{"formula": "Hg₄ZnSe₂Te₃", "sg": "R3m, No. 160", "case": "-1% biaxial strain parallel to (112̄0)", "xc": "Stillinger-Weber (force field)", "volume per atom [Å³ per atom]": 29.8}
{"formula": "ordered Mo₀.₃₇₅W₀.₆₂₅", "sg": "C2, No. 5", "xc": "SevenNet-l3i5 (machine-learned potential)", "G_H [GPa]": 74.19, "Young's modulus (Voigt–Reuss–Hill average) [GPa]": 205.5, "VRH Poisson's ratio": 0.385, "longitudinal sound velocity v_l (polycrystalline) [km s⁻¹]": 5.049, "speed of sound (shear waves, polycrystal) [km s⁻¹]": 2.184, "Θ_D (elastic) [K]": 290.8}